Calculated properties

Formula; Space group; Functional; Cell volume per atom [Å^3/atom]
CuPbAs; P4_2/mmc; SevenNet-0 (machine-learned potential); 27